First-principles data

Ir4Cu3Al (I4/mmm) by PBEsol => elastic constant C33 303.7 GPa, elastic constant C44 160.7 GPa, Poisson's ratio (Hill average) 0.350, longitudinal speed of sound in a polycrystal 4.885 km/s, transverse speed of sound in a polycrystal 2.345 km/s, elastic Debye temperature 334.8 K